Calculated properties

When Al1 Mn2 Mo1 (Fm-3m) (biaxial ε<sub>∥</sub> = -3%, (001) plane) is calculated with r2SCAN meta-GGA (remark: doubtful), the volume is 14.2 Å³ per atom. When ordered Cs<sub>0.5</sub>K<sub>0.5</sub>H (R3m) is calculated with DFT (PBEsol), the volume is 25.7 Å³ per atom. When As1 B4 P1 Sb2 (R3m) is calculated with HSE06 hybrid DFT, the formation enthalpy is 0.12 eV/atom. We ran PBEsol+D3(BJ) on orthorhombic CuGeO3 (Pmma) (-0.5% uniaxial strain along [010]) (remark: not the ground state) and found that its net magnetic moment μ is 0.19 μB/atom. When magnesite (magnesium carbonate) (biaxial ε<sub>∥</sub> = +1.5%, (0001) plane) is calculated with DFT (PBEsol), the direction-averaged hole mass m<sub>h</sub> (harmonic mean) is 3.050 m₀, the energy difference ΔE with respect to the unstrained lattice is 3.268 meV atom⁻¹ and the avg. in-plane stress (+ = tension) is 4.059 GPa. We ran TASK on LiAgPb2I6 (R3) and found that its electron effective mass m* is 0.68 m₀. When Ca4 Nb2 O9 (P6<sub>3</sub>/m) is calculated with DFT (PBEsol), the unit cell dimension a is 5.623 angstrom, the cell parameter along the c axis is 14.97 angstrom, the density is 3.971 g/cm³ and the mean nearest-neighbor separation is 2.044 angstrom. When Ag2CoBr4 (I-42m) is calculated with DFT (PBEsol), the B<sub>0</sub> is 13 GPa. We ran HISS+SOC on In3 Zn1 (Pm-3m) and found that its computed E<sub>gap</sub> is 0.00 eV. When Hg4 S1 Se1 Te2 (I-42m) (under uniaxial strain of +2.4% in the [110] direction, other dimensions fixed) is calculated with DFT (PBEsol), the energy difference ΔE with respect to the unstrained lattice is 3.877 meV atom⁻¹ and the σ (uniaxial, tension positive) is 1.675 GPa. We ran DFT (PBEsol) on Ba2 Cu1 Mo1 N1 (P4/mmm) and found that its formation enthalpy is 0.06 eV/atom. We ran PBEsol+D3(BJ) on CaMg2P2 (P-3m1) (-2.4% uniaxial strain along [0001]) and found that its volume is 20.3 Å³ per atom. When As1 Ga1 In2 Sb2 (P3m1) is calculated with SevenNet-0+D3(BJ) (machine-learned potential), the shear modulus (VRH average) is 13.55 GPa, the Hill-averaged Young's modulus is 36.88 GPa, the elastic stiffness constant C<sub>11</sub> is 61.45 GPa, the elastic stiffness constant C<sub>12</sub> is 34.59 GPa, the elastic stiffness constant C<sub>13</sub> is 34.30 GPa and the elastic stiffness constant C<sub>33</sub> is 69.48 GPa. When Ag1 As1 In2 Te2 (I-4m2) is calculated with HSE06 hybrid DFT, the computed E<sub>gap</sub> is 0.51 eV. We ran HSE06+BSE on CsRb2Cl3 (P-3m1) and found that its binding energy of the lowest zero-momentum exciton is 1.117 eV, its excitation energy of the lowest-lying bright excitonic state is 5.051 eV and its n at 589 nm including e–h interaction is 1.702. We ran PET-MAD-S 1.6 (machine-learned potential) on Nb3 Ru1 (Immm) and found that its volume is 16.9 Å³ per atom.